First-principles data

* second TS in the aqueous Ge-O bond-breaking reaction between HF and the Ge(OH)3-OGeH3 cluster model of GeO2, 3 further explicit waters, etchant at 1 mol/L, associative path; at this point: H transfer: B3LYP-D4/C-PCM Ge-O distance (bond to the leaving group) 1.881 Å, magnitude of the imaginary frequency 347 cm-1
* first reaction intermediate formed when HF breaks the Ge-O bond of GeCl3-OGeH3 (a model cluster for GeO2) in water, 3 further explicit waters, etchant at 1 mol/L, associative path; at this point: adduct: B3LYP-D4/C-PCM Ge-O distance (bond to the leaving group) 1.792 Å, Ge-F distance (new bond) 1.871 Å, angle between the new bond and the bond to the leaving group 89 degrees
* transition state 3 in the aqueous-phase Ge–O scission of the GeO2 model cluster GeF3-OGe(OH)3 by HCl, 3 further explicit waters, etchant at 1 mol/L, its parts already together, associative path; at this point: H transfer: B3LYP-D4/C-PCM Ge-O distance (bond to the leaving group) 1.920 Å, magnitude of the imaginary frequency 483 cm-1
* the second intermediate in the aqueous cleavage of the Ge-O bond of Ge(GeH3)3-OH (a cluster model of germanium) by HF2⁻, 3 further explicit waters, etchant at 1 mol/L, associative path; at this point: adduct: B3LYP-D4/C-PCM Ge-O distance (bond to the leaving group) 1.970 Å, Ge-F distance (new bond) 2.372 Å, angle between the new bond and the bond to the leaving group 178 degrees
* first intermediate in the aqueous cleavage of the Ge-O bond of GeCl3-OGeH3 (a cluster model of GeO2) by HF with H3O⁺, 3 further explicit waters, etchant at 1 mol/L, its parts already together, associative path; at this point: adduct: B3LYP-D4/C-PCM Ge-O distance (bond to the leaving group) 1.798 Å, Ge-F distance (new bond) 1.897 Å, angle between the new bond and the bond to the leaving group 87 degrees
* the fifth transition state in the aqueous cleavage of the Ge-O bond of Ge(OH)2F-OSiH3 (a cluster model of SiGe's oxide) by HF with H3O⁺, 3 further explicit waters, etchant at 1 mol/L, its parts already together, associative path; at this point: H transfer: B3LYP-D4/C-PCM Ge-O distance (bond to the leaving group) 1.948 Å, magnitude of the imaginary frequency 330 cm-1
* second transition state in the aqueous cleavage of the Ge-O bond of GeH(GeH3)2-OH (a cluster model of germanium) by HF2⁻, 3 further explicit waters, etchant at 1 mol/L, associative path; at this point: 2 H transfers: B3LYP-D4/C-PCM Ge-O distance (bond to the leaving group) 2.036 Å, magnitude of the imaginary frequency 795 cm-1
* second intermediate in the aqueous cleavage of the Ge-O bond of Ge(OH)3-OSiH3 (a cluster model of SiGe's oxide) by HF2⁻ with NH4⁺, 3 further explicit waters, etchant at 1 mol/L, its parts already together, associative path; at this point: adduct: B3LYP-D4/C-PCM Ge-O distance (bond to the leaving group) 2.095 Å, Ge-F distance (new bond) 1.828 Å, angle between the new bond and the bond to the leaving group 175 degrees
* gaseous GeOBr2⁺, doublet, cation of: dibromooxogermanium: ωB97X-D3(BJ) Ge-O distance 1.741 Å, Ge-Br distance (center to ligand) 2.178 Å, Br-Ge-Br angle 128 degrees, Br-Ge-O angle 116 degrees
* first transition state in the aqueous cleavage of the Ge-O bond of Ge(OH)3-OSiH3 (a cluster model of SiGe's oxide) by F⁻, 3 further explicit waters, etchant at 1 mol/L, associative path; at this point: Ge-F forms: B3LYP-D4/C-PCM Ge-O distance (bond to the leaving group) 1.796 Å, magnitude of the imaginary frequency 107 cm-1, Ge-F distance (forming bond) 2.457 Å, angle between the forming bond and the bond to the leaving group 173 degrees
* first intermediate in the aqueous cleavage of the Ge-O bond of GeCl3-OGeH3 (a cluster model of GeO2) by acid hydrolysis with H3O⁺, 3 further explicit waters, etchant at 1 mol/L, associative path; at this point: adduct: B3LYP-D4/C-PCM Ge-O distance (bond to the leaving group) 1.785 Å
* second transition state in the aqueous cleavage of the Ge-O bond of Ge(OH)2F-OGe(OH)3 (a cluster model of GeO2) by H2O2 (keeping its O-O bond), 3 further explicit waters, etchant at 1 mol/L, associative path; at this point: H transfer: B3LYP-D4/C-PCM Ge-O distance (bond to the leaving group) 1.913 Å, magnitude of the imaginary frequency 496 cm-1